DFT results

According to r2SCAN with a full core hole, an O atom (neighbours Ga at 1.87 Å (which has 4 O), Zn at 2.09 Å (4 O), In at 2.15 Å (5 O), In at 2.27 Å (6 O); 2.25 Å from the defect) at an O vacancy (charge +2; the missing O was bonded to 2 In, 1 Ga and 1 Zn; nearest metals In at 2.0 Å, Zn at 2.1 Å, Ga at 2.3 Å, In at 2.8 Å and In at 2.8 Å) in non-crystalline InGaZnO4 formed by cooling at 3 kelvin per picosecond (broadening of 1 eV, energy axis shifted so the ZnO peak matches experiment) (remark: not checked against measurements; a learned potential made the glass; includes a lasting rearrangement of the glass) has a σ_peak (O K-edge absorption, 1st of 2 peaks) of 1.02 Mb and an O K-edge XAS peak cross-section (peak 2 of 2) of 0.93 Mb.